Calculated properties

EAM (force field) predicts that WMo2Pt6 [C2/m] has a lowest optical phonon at the zone centre (negative if imaginary) of 40.17 cm⁻¹.

SevenNet-l3i5 (machine-learned potential) gives CoZnOTe [R3m] a lowest optical phonon at the zone centre (negative if imaginary) of 37.79 cm⁻¹.

BKS (force field) predicts that silica [I4_1/amd] has a lowest optical phonon at the zone centre (negative if imaginary) of 397.3 cm⁻¹.

PET-OMat-S (machine-learned potential) gives Sn2SeTe [R-3m] (at 1.5 GPa) a lowest optical phonon at the zone centre (negative if imaginary) of 25.19 cm⁻¹.